According to rev-vdW-DF2, Pt3S2Se2Te2 (P3m1) (remark: doubtful: the k-mesh, or the interpolation on it, may be too coarse) has a DOS within ~0.2 eV of E$_F$ of 0.324 states/eV per atom.

At the PET-OMat-S (machine-learned potential) level, Mn$_4$Ni$_5$ (#139) (remark: not the ground state) shows a modulus of rigidity (Hill average) of 80.38 GPa, an aggregate Young's modulus Y (VRH) of 197.8 GPa, a C$_{11}$ of 248.0 GPa, a C$_{12}$ of 24.86 GPa, a C$_{13}$ of 95.16 GPa and a C$_{33}$ of 175.0 GPa.

According to PBEsol+DMFT, C$_3$NbWZr (#156) has a largest long-lived d-shell local moment in the paramagnetic state of 0.000 μ_B, a largest instantaneous d-shell magnetic moment of 1.649 μ_B and a quasiparticle mass enhancement factor m*/m$_b$ of 1.020.

According to HSE06 hybrid DFT, Li2Lu2Pd2SnSi (R3m) (on the lattice of Li2Lu2Pd2SiGe) has a theoretical E$_g$^dir of 1.200 eV and a hole effective mass (harmonic mean over directions) of 0.206 m_e.

According to r2SCAN meta-GGA, Ag$_2$Bi$_2$O$_4$Se$_2$Zr (#139) (+1.5% (001) biaxial strain, out-of-plane dimension fixed) has an effective mass of electrons of 0.22 m_e.

According to sX-LDA, C$_{26}$H$_8$F$_4$N$_4$S$_2$ (#14) (under 1.5 GPa pressure) has a theoretical E$_g$^dir of 0.497 eV.

At the SevenNet-l3i5 (machine-learned potential) level, BaCa$_2$S$_8$Sr (#89) (remark: without LO-TO splitting) shows an ω$_{max}$(Γ) of 430 cm⁻¹.

According to PET-OMat-S (machine-learned potential), CrRu$_3$ (#44) has a volume per atom of 13 Å^3/atom.

According to r2SCAN meta-GGA, HfO$_8$W$_3$ (#21) has a volume per atom of 11 Å^3/atom.

At the r2SCAN meta-GGA level, TiNb6 (I4/mmm) shows a DOS within ~0.2 eV of E$_F$ of 1.600 states/eV per atom.

According to BEEF-vdW, CCu$_2$Ta$_2$ (#166) has a ΔE$_f$ of -0.2 eV atom⁻¹.

According to r²SCAN+D3(BJ), BrF$_2$I$_3$K$_2$ (#107) has an effective mass of electrons of 0.39 m_e.

At the DFT (PBEsol) level, BiKSr (#129) (remark: doubtful) shows an average high-frequency dielectric constant of 7.232 and a directionally averaged long-wavelength refractive index of 2.689.

At the r2SCAN meta-GGA level, Ni$_3$Rh (#59) shows a polycrystalline longitudinal sound velocity of 5.674 km s⁻¹, a polycrystalline transverse sound velocity of 2.682 km s⁻¹ and a Debye characteristic temperature from elastic data of 398.1 K.

According to DFT (PBEsol), Mg3CdTi4N8 (P1) has a volume per atom of 13 Å^3/atom.

According to B1WC, AlAs$_8$GaIn$_6$ (#38) has a theoretical VBM–CBM gap of 0.7 eV.

According to DFT (PBEsol), CoGe$_4$Ni$_2$Pd (#6) has an average distance from the Ni site to its 10 nearest neighbors of 2.587 Å.

At the PBEsol+DMFT level, LiLuNiSi (#216) shows a largest long-lived d-shell local moment in the paramagnetic state of 0.025 μ_B and a largest instantaneous d-shell magnetic moment of 0.998 μ_B.

According to r²SCAN-L, AuInNi$_4$ (#12) has a DOS within ~0.2 eV of E$_F$ of 1.252 states/eV per atom.

According to optPBE-vdW, MgFeCl6 (R-3) has a largest local spin magnetic moment μ$_{spin}$ of 3.206 μ_B.

According to revM06, silicon tetrabromide (#217) has a theoretical E$_g$^dir of 7.389 eV.

According to rVV10, C$_{14}$H$_4$Br$_{10}$ (#2) has a hole effective mass (harmonic mean over directions) of 2.230 m_e.

According to PBEsol+DMFT, As$_2$Mg$_6$Mn (#189) (uniaxial strain ε = -0.75% along [0001]) has a largest long-lived d-shell local moment in the paramagnetic state of 3.115 μ_B and a largest instantaneous d-shell magnetic moment of 3.241 μ_B.

At the PBEsol+D3 level, C$_9$H$_5$N (#2) shows an effective mass of electrons of 1.42 m_e.